According to DFT-r2SCAN, Al5 Pd6 Ti1 (Immm) has an ε″ (interband, 3 eV) of 6.0 and an ε″ (interband, 5 eV) of 7.5.
According to r2SCAN+rVV10, Ni2In-type Rb2S (P63/mmc) has a pressure coefficient of the band gap dE_g/dP of 192 meV/GPa, a calculated band-gap deformation potential dE_g/d ln V of -3.98 eV, a calculated hydrostatic deformation potential of the lowest direct gap (dE/d ln V) of -3.98 eV and a B of 20.8 GPa.
At the DFT-r2SCAN level, Fe5 Ti1 V4 (P4/mmm) shows a saturation magnetization of 0.33 T and a Fermi-level spin polarization of 27 %.
According to DFT-r2SCAN, Pd2 Rh1 V2 (I4/mmm) has an ε″ (interband, 3 eV) of 21 and an ε″ (interband, 5 eV) of 8.2.
At the DFT-r2SCAN level, Fe1 Si2 Y1 (P21/m) shows a mean Bader charge on yttrium atoms of 1.66 e, a mean Bader charge on iron atoms of -0.70 e and a mean Bader charge on silicon atoms of -0.48 e.
According to DFT-r2SCAN, Cl8 Li3 Mn2 (C2/m) has a T_C of 95 K, a mean-field critical temperature of 118 K, a T_CW of 118 K and a total magnon bandwidth W_mag of 24 meV.
According to DFT-r2SCAN, Al4 Ba3 Ga2 (C2/m) has a mean Bader charge on barium atoms of 1.14 e, a mean Bader charge on gallium atoms of -1.64 e and a mean Bader charge on aluminum atoms of -0.03 e.
According to DFT-r2SCAN, Ca3ScAl8 (R3m) has a resistivity–mean free path product along the worst axis of 16.1 ×10⁻¹⁶ Ω m².